Relaxed structures from a DFT study of InMe3 adsorbed on zinc-blende ZnS(110), with one H2S for each top Zn, a third of them split into SH and H

They can include metastable forms and reference structures, such as a clean host or a free molecule. Learned potentials proposed many of the starting structures, and made any amorphous part.

A slab (C3H21InS36Zn30), relaxed in r2SCAN+rVV10 with the first 24 atoms held:
91
Lattice="11.3905 0 0 0 10.7391 0 0 0 31" pbc="T T F"
S 1.895 3.932 5.009
S 5.694 3.935 5.002
S 9.492 3.94 5
S 1.895 9.301 5.009
S 5.688 9.309 5
S 9.487 9.304 5.002
Zn 0.001 4.998 5.58
Zn 3.793 4.993 5.576
Zn 7.592 4.996 5.572
Zn 3.789 10.368 5.58
Zn 7.589 10.366 5.572
Zn 11.387 10.363 5.576
Zn 5.689 2.686 6.943
Zn 9.492 2.686 6.937
Zn 5.689 8.055 6.937
Zn 9.491 8.056 6.943
Zn 1.89 2.691 6.958
Zn 1.901 8.06 6.958
S 3.791 1.343 7.074
S 7.591 1.341 7.067
S 11.386 1.336 7.069
S -0.001 6.712 7.073
S 3.794 6.706 7.069
S 7.59 6.71 7.067
S 1.892 4 8.923
S 5.708 4.014 8.899
S 9.492 3.991 8.924
S 1.882 9.388 8.907
S 5.692 9.367 8.914
S 9.485 9.363 8.925
Zn 3.789 5.342 8.969
Zn 7.618 5.365 8.975
Zn 11.382 5.355 8.986
Zn 3.801 10.72 8.981
Zn 7.592 10.723 8.979
Zn 11.36 10.736 8.982
Zn 5.69 2.615 10.733
Zn 1.891 7.982 10.738
S 3.803 6.704 10.834
S 7.6 6.722 10.849
S 3.785 1.334 10.858
S 7.595 1.31 10.883
S 11.38 1.352 10.854
Zn 1.893 2.728 10.88
Zn 9.468 2.717 10.882
S 11.375 6.682 10.89
Zn 5.692 8.095 10.867
Zn 9.511 8.098 10.886
S 5.62 4.149 12.57
S 1.966 9.508 12.567
Zn 11.339 5.181 12.687
Zn 7.706 5.327 12.677
Zn 7.642 10.566 12.691
Zn 11.298 10.719 12.704
Zn 4.018 0.088 12.816
S 1.852 3.929 12.826
Zn 3.565 5.426 12.763
S 5.733 9.301 12.819
S 9.439 3.892 12.863
S 9.546 9.287 12.861
H 5.504 3.299 13.615
H 2.054 8.657 13.616
H 0.638 2.454 14.038
H 6.817 7.748 14.042
H 8.177 2.287 14.247
H 10.711 7.626 14.204
H 4.428 7.698 14.248
S 3.531 6.758 14.629
S 7.593 6.772 14.626
S 0.194 1.33 14.69
S 3.926 1.381 14.688
H 6.368 1.514 14.716
S 7.681 1.127 14.759
S 11.212 6.49 14.771
H 1.112 6.916 14.76
H 1.497 0.995 14.934
H 6.545 6.161 15.225
H 4.356 0.406 15.511
H 6.183 4.032 15.479
H 2.12 4.027 15.844
C 6.005 4.216 16.54
C 2.303 4.352 16.871
H 5.833 3.241 17.003
H 6.911 4.643 16.977
In 4.2 5.421 16.966
H 1.474 4.98 17.201
H 2.331 3.46 17.5
H 5.32 7.826 17.701
C 4.517 7.228 18.137
H 3.611 7.833 18.169
H 4.802 6.983 19.162

A slab (C3H21InS36Zn30), relaxed in r2SCAN+rVV10 with the first 24 atoms held:
91
Lattice="11.3905 0 0 0 10.7391 0 0 0 31" pbc="T T F"
S 1.895 3.932 5.009
S 5.694 3.935 5.002
S 9.492 3.94 5
S 1.895 9.301 5.009
S 5.688 9.309 5
S 9.487 9.304 5.002
Zn 0.001 4.998 5.58
Zn 3.793 4.993 5.576
Zn 7.592 4.996 5.572
Zn 3.789 10.368 5.58
Zn 7.589 10.366 5.572
Zn 11.387 10.363 5.576
Zn 5.689 2.686 6.943
Zn 9.492 2.686 6.937
Zn 5.689 8.055 6.937
Zn 9.491 8.056 6.943
Zn 1.89 2.691 6.958
Zn 1.901 8.06 6.958
S 3.791 1.343 7.074
S 7.591 1.341 7.067
S 11.386 1.336 7.069
S -0.001 6.712 7.073
S 3.794 6.706 7.069
S 7.59 6.71 7.067
S 1.893 4.01 8.913
S 5.707 4.019 8.895
S 9.492 3.997 8.921
S 1.882 9.381 8.913
S 5.695 9.363 8.914
S 9.486 9.357 8.929
Zn 3.791 5.353 8.982
Zn 7.617 5.371 8.98
Zn 11.38 5.36 8.989
Zn 3.803 10.71 8.971
Zn 7.595 10.719 8.977
Zn 11.359 10.731 8.979
Zn 5.699 2.619 10.726
Zn 1.895 7.967 10.742
S 3.783 1.345 10.834
S 11.379 1.357 10.844
S 7.605 1.322 10.87
Zn 1.889 2.736 10.858
Zn 9.473 2.736 10.884
S 3.805 6.692 10.866
S 7.599 6.719 10.861
S 11.376 6.674 10.901
Zn 5.691 8.089 10.871
Zn 9.512 8.091 10.894
S 5.616 4.132 12.563
S 1.952 9.505 12.573
Zn 4.002 0.065 12.741
Zn 11.353 5.178 12.712
Zn 7.685 5.328 12.699
Zn 7.652 10.581 12.672
Zn 11.279 10.726 12.689
S 1.865 3.915 12.81
Zn 3.557 5.454 12.846
S 5.74 9.33 12.802
S 9.439 3.905 12.869
S 9.541 9.286 12.865
H 5.559 3.286 13.611
H 2.056 8.667 13.63
H 0.751 2.438 14.007
H 6.967 7.804 14.01
H 4.265 7.762 14.116
H 8.202 2.303 14.243
H 10.88 7.639 14.209
S 3.915 1.257 14.718
S 0.13 1.383 14.651
H 6.406 1.522 14.739
S 3.646 6.726 14.726
S 7.432 6.705 14.679
S 7.713 1.138 14.756
S 11.314 6.486 14.785
H 1.253 6.822 14.761
H 1.344 0.905 15.029
H 6.158 6.329 14.981
H 4.352 0.234 15.474
H 1.919 4.262 15.55
H 5.974 4.128 15.559
C 5.82 3.963 16.627
C 2.046 4.121 16.624
In 3.883 3.011 16.997
H 6.643 3.356 17.007
H 1.175 3.592 17.015
H 5.85 4.939 17.118
H 2.105 5.103 17.097
H 3 0.633 18.092
H 4.773 0.666 18.153
C 3.869 1.261 18.293
H 3.828 1.565 19.341

A slab (C3H21InS36Zn30), relaxed in r2SCAN+rVV10 with the first 24 atoms held:
91
Lattice="11.3905 0 0 0 10.7391 0 0 0 31" pbc="T T F"
S 1.895 3.932 5.009
S 5.694 3.935 5.002
S 9.492 3.94 5
S 1.895 9.301 5.009
S 5.688 9.309 5
S 9.487 9.304 5.002
Zn 0.001 4.998 5.58
Zn 3.793 4.993 5.576
Zn 7.592 4.996 5.572
Zn 3.789 10.368 5.58
Zn 7.589 10.366 5.572
Zn 11.387 10.363 5.576
Zn 5.689 2.686 6.943
Zn 9.492 2.686 6.937
Zn 5.689 8.055 6.937
Zn 9.491 8.056 6.943
Zn 1.89 2.691 6.958
Zn 1.901 8.06 6.958
S 3.791 1.343 7.074
S 7.591 1.341 7.067
S 11.386 1.336 7.069
S -0.001 6.712 7.073
S 3.794 6.706 7.069
S 7.59 6.71 7.067
S 1.893 3.999 8.928
S 5.704 4.013 8.902
S 9.492 3.996 8.919
S 1.883 9.386 8.911
S 5.691 9.367 8.909
S 9.487 9.36 8.926
Zn 3.787 5.348 8.976
Zn 7.613 5.362 8.971
Zn 11.386 5.357 8.986
Zn 3.801 10.719 8.979
Zn 7.594 10.72 8.979
Zn 11.362 10.734 8.979
Zn 5.696 2.609 10.736
S 11.375 1.357 10.845
S 7.593 6.725 10.839
Zn 1.893 7.999 10.758
S 3.786 1.333 10.851
S 7.602 1.306 10.882
Zn 1.897 2.725 10.886
Zn 9.464 2.723 10.875
S 3.796 6.704 10.853
S 11.385 6.681 10.891
Zn 5.687 8.097 10.861
Zn 9.51 8.085 10.881
S 5.635 4.136 12.572
S 1.961 9.549 12.582
Zn 11.353 5.163 12.673
Zn 7.7 5.339 12.668
Zn 7.653 10.561 12.696
Zn 11.261 10.714 12.678
Zn 4.037 0.127 12.832
Zn 3.562 5.385 12.758
S 5.731 9.315 12.802
S 1.855 3.9 12.851
S 9.438 3.906 12.851
S 9.538 9.256 12.864
H 5.521 3.292 13.627
H 2.004 8.716 13.643
H 4.348 7.739 14.031
H 6.907 7.802 14.014
H 0.898 2.241 14.186
H 8.155 2.282 14.191
H 10.803 7.632 14.217
S 11.325 1.379 14.642
S 4.029 1.493 14.647
S 3.702 6.718 14.643
S 7.497 6.732 14.646
S 7.673 1.138 14.748
H 6.34 1.488 14.652
H 1.217 6.874 14.687
S 11.304 6.482 14.752
H 6.281 6.271 15.033
H 0.807 0.598 15.333
H 4.417 0.54 15.516
H 2.257 10.094 15.544
H 5.67 9.276 15.867
H 0.938 9.05 16.164
C 1.879 9.547 16.409
C 5.449 9.032 16.91
In 3.455 8.147 17.052
H 1.695 10.262 17.215
H 6.226 8.361 17.277
H 5.495 9.955 17.493
H 2.004 5.995 17.933
H 3.719 5.702 18.275
C 2.927 6.452 18.292
H 2.771 6.765 19.325

A slab (C3H21InS36Zn30), relaxed in r2SCAN+rVV10 with the first 24 atoms held:
91
Lattice="11.3905 0 0 0 10.7391 0 0 0 31" pbc="T T F"
S 1.895 3.932 5.009
S 5.694 3.935 5.002
S 9.492 3.94 5
S 1.895 9.301 5.009
S 5.688 9.309 5
S 9.487 9.304 5.002
Zn 0.001 4.998 5.58
Zn 3.793 4.993 5.576
Zn 7.592 4.996 5.572
Zn 3.789 10.368 5.58
Zn 7.589 10.366 5.572
Zn 11.387 10.363 5.576
Zn 5.689 2.686 6.943
Zn 9.492 2.686 6.937
Zn 5.689 8.055 6.937
Zn 9.491 8.056 6.943
Zn 1.89 2.691 6.958
Zn 1.901 8.06 6.958
S 3.791 1.343 7.074
S 7.591 1.341 7.067
S 11.386 1.336 7.069
S -0.001 6.712 7.073
S 3.794 6.706 7.069
S 7.59 6.71 7.067
S 1.892 3.999 8.928
S 5.708 4.013 8.902
S 9.492 3.993 8.921
S 1.88 9.386 8.908
S 5.69 9.369 8.907
S 9.489 9.361 8.929
Zn 11.361 0 8.984
Zn 3.788 5.343 8.972
Zn 7.617 5.365 8.973
Zn 11.383 5.355 8.986
Zn 3.798 10.719 8.977
Zn 7.595 10.719 8.977
Zn 5.695 2.607 10.735
Zn 1.89 7.974 10.735
S 3.783 1.337 10.846
S 3.801 6.697 10.848
S 7.597 6.736 10.837
S 7.602 1.309 10.878
S 11.38 1.36 10.854
Zn 1.896 2.74 10.897
Zn 9.467 2.726 10.883
S 11.377 6.672 10.897
Zn 5.685 8.098 10.857
Zn 9.518 8.094 10.891
S 5.626 4.14 12.568
S 1.969 9.513 12.558
Zn 11.351 5.146 12.684
Zn 7.694 5.345 12.659
Zn 7.653 10.564 12.682
Zn 11.295 10.716 12.686
Zn 4.018 0.105 12.808
Zn 3.535 5.379 12.752
S 5.733 9.32 12.796
S 1.847 3.888 12.87
S 9.421 3.908 12.857
S 9.549 9.28 12.872
H 5.536 3.314 13.634
H 2.024 8.677 13.615
H 4.346 7.74 14.024
H 6.903 7.805 14.014
H 8.13 2.297 14.181
H 10.805 7.634 14.222
H 1.514 1.485 14.632
S 3.914 1.453 14.643
S 3.697 6.721 14.636
S 7.488 6.732 14.644
S 7.674 1.145 14.75
S 0.152 1.305 14.695
H 6.345 1.48 14.699
H 1.21 6.87 14.699
S 11.297 6.481 14.756
H 6.267 6.274 15.025
H 0.292 0.235 15.514
H 4.211 0.476 15.522
H 2.052 9.818 15.592
H 5.674 9.343 15.787
H 0.923 8.809 16.544
C 1.859 9.371 16.569
C 5.504 9.107 16.841
In 3.577 8.098 17.089
H 6.332 8.491 17.192
H 1.766 10.18 17.298
H 5.512 10.041 17.407
H 2.377 5.828 18.058
H 4.131 5.683 18.275
C 3.282 6.363 18.351
H 3.176 6.663 19.395

The free adsorbate (C3H9In), relaxed in r2SCAN+rVV10:
13
C3H9In
In -0.012 0.015 0.01
C 0.205 1.97 0.924
H 0.615 1.856 1.93
H -0.747 2.494 0.997
H 0.906 2.581 0.354
C 1.754 -1.093 -0.594
H 2.669 -0.617 -0.243
H 1.792 -1.155 -1.683
H 1.714 -2.113 -0.21
C -1.969 -0.86 -0.321
H -2.768 -0.222 0.055
H -2.126 -1.024 -1.389
H -2.034 -1.832 0.17
